DFT results

[MACE-MPA-0 (machine-learned potential)] GePd₆SiSn (space group P6̄): Hill shear modulus = 38.09 GPa, isotropic Young's modulus in the Voigt–Reuss–Hill (VRH) scheme = 104.6 GPa, C11 = 190.3 GPa, C12 = 115.7 GPa, C13 = 122.4 GPa, C33 = 145.4 GPa
[GFN1-xTB (tight binding)] Cu7Zn (space group P2/m): atomic volume = 14.7 Å^3/atom